Calculated properties

Nb6VNi in I4/mmm by r2SCAN -> average Bader volume per Nb atom 17.2 Å³, average Bader volume per V atom 13.5 Å³, average Bader volume per Ni atom 16.2 Å³
V3Rh5 in Amm2 by r2SCAN -> average Bader volume per V atom 9.7 Å³, average Bader volume per Rh atom 15.8 Å³
Sb3O4F in Cc by r2SCAN -> average Bader volume per Sb atom 21.7 Å³, average Bader volume per O atom 14.9 Å³, average Bader volume per F atom 17.2 Å³
Nb2CoGe in P2_1/m by r2SCAN -> average Bader volume per Nb atom 14.8 Å³, average Bader volume per Co atom 14.9 Å³, average Bader volume per Ge atom 17.9 Å³
C14H16CuN4O5 in P-1 by r2SCAN+rVV10 -> average Bader volume per N atom 15.1 Å³, average Bader volume per H atom 6.0 Å³, average Bader volume per Cu atom 9.2 Å³, average Bader volume per C atom 8.9 Å³, average Bader volume per O atom 14.9 Å³
CaRh3GaGe in P-6m2 by r2SCAN -> average Bader volume per Ca atom 13.9 Å³, average Bader volume per Rh atom 20.2 Å³, average Bader volume per Ga atom 13.3 Å³, average Bader volume per Ge atom 14.7 Å³
ScMgCd2 in Fm-3m by r2SCAN -> average Bader volume per Sc atom 13.2 Å³, average Bader volume per Mg atom 6.8 Å³, average Bader volume per Cd atom 31.8 Å³
Nb3O7Cl in Pnma by r2SCAN -> average Bader volume per Nb atom 9.6 Å³, average Bader volume per O atom 15.2 Å³, average Bader volume per Cl atom 27.0 Å³